rhenium antimonide (ReSb4) (P-1, No. 2) by PBEsol (remark: without LO-TO splitting) -> top optical phonon 219 cm⁻¹
zirconium platinum germanide (ZrPtGe) (F-43m, No. 216), (110)-oriented surface, 10.8 Å film by r2SCAN -> ionization potential 4.1 eV
ZrSnGeSiO8 (I-4) by rigid-ion Morse (force field) -> volume 10 Å³ per atom
LaNiBN (P4/nmm, No. 129) by PBE -> density of states within about 0.2 eV of the Fermi level 0.449 states/eV per atom
ordered Cs0.5K0.5Ag2Cl2I0.5Br0.5 (Pm, No. 6) by PBEsol -> volume 30 Å³ per atom
SiGe (Cm), neutral Ge vacancy (site 1 of 6), 36-atom cell by optB86b-vdW -> computed gap between filled and empty levels 0.000 eV
ordered Ge0.25Si0.75O2 (P2/m, No. 10), neutral Vac_Si center (site 1 of 2), 48-atom cell by PBEsol (remark: doubtful: the moment doesn't fit the electron count, so bands are partly filled on this k-mesh) -> net spin moment of the cell 3.031 μB, largest spin moment on one atom 0.368 μB
ordered Zr1.5Ti0.5Te2P, freestanding sheet by PBE (remark: doubtful: it includes the strain energy of another functional's geometry) -> energy of mixing from Ti2Te2P and Zr2Te2P as such sheets 12.13 meV/atom
Pt-Cu-Al compound Pt2CuAl2 (P3m1, No. 156) by PBEsol -> lattice constant a 4.159 Å, lattice constant c 5.178 Å
strontium titanium iron oxide (Sr2TiFeO6) (Fm-3m, No. 225), Ba_Sr center, 1 in 8 by rVV10+U -> density of states within about 0.4 eV of the Fermi level 0.265 states/eV per atom, spin polarisation near the Fermi level 50.88 %, net spin moment of the cell 15.92 μB, largest spin moment on one atom 3.761 μB
CdZnS2 (Cmc21), Sb substituting for Cd, under -2% of biaxial strain in the (10-10) plane (on the ordered crystal's own axes), 12.5% Sb by LDA (remark: doubtful) -> net spin moment of the cell 0.365 μB, largest spin moment on one atom 0.183 μB
rutile MoO2 (P42/mnm), (001) surface, 4.8 Å film by MACE-MPA-0 (machine-learned potential) (remark: doubtful: the cells may differ in a second way, such as a distortion that only some of them made, so their differences needn't come from the stated change) -> surface energy 1.8 J/m²